According to r2SCAN+rVV10, the etch step (*Si)GeCl3 → *SiCl + GeCl2(g) (GeCl2 leaving) on Si(111), with one H on each top Si atom (1.15 nm² cell) has a length of the new silicon–chlorine bond in the reaction product of 2.09 Å.